DFT results

Q: What does GGA-PBE give for VFeO3 (space group R3, rhombohedral)?
A: The density of states within about 0.2 eV of the Fermi level is 0.910 states/eV per atom and the largest spin moment on one atom is 3.507 μB.

Q: What does rev-vdW-DF2 give for NbZrC2 (space group P4/mmm)?
A: The lowest optical phonon at the zone centre (negative if imaginary) is 216.2 cm⁻¹.

Q: What does PBE+D3(BJ) give for Ga2TeSe (space group P-6m2) (at 2 GPa)?
A: The change in volume is -5.585 %.

Q: What does GGA-PBEsol give for ScNi2Si2 (space group I4/mmm, tetragonal)?
A: The resistivity times mean free path, ρλ (along c) is 6.343 10⁻¹⁶ Ω m².

Q: What does GGA-PBEsol give for InFe3O6 (space group R3, rhombohedral) (biaxial ε∥ = -2%, (0001) plane)?
A: The lattice constant a is 5.032 Å, the lattice constant c is 14.12 Å, the density is 6.085 g/cm³, the mean distance to the nearest neighbour is 1.935 Å, the shortest distance from O to its first shell of neighbours is 1.912 Å and the longest distance from O to its first shell of neighbours is 2.248 Å.

Task: estimate the GGA-PBEsol result for GdCr2Ge2 (space group I4/mmm, tetragonal) (remark: doubtful).
Answer: magnetic moment 1.67 μB/atom

Q: What does GGA-PBEsol give for a 2D form of ordered W0.5Mo0.5O3 (remark: doubtful: it includes the strain energy of another functional's geometry)?
A: The formation energy is -2.01 eV/atom.

Q: What does GGA-PBE give for CaRuO2Se (space group P4/mmm) (at 10 GPa) (remark: doubtful)?
A: The magnetic moment is 0.09 μB/atom.